formula  case  method  ²⁷Al CQ [MHz]  integrated spin magnetization in the atom's Voronoi volume [electrons]
wurtzite AlN  substitutional germanium on the aluminum site neighboring substitutional calcium on the aluminum site, charge +1, spin 1/2, about C1 symmetry, nucleus: Al with 4 N at 1.86 to 1.94 Å, 1.94 Å from the atom with the most spin  PBEsol on HSE06 geometries  8.08  0.001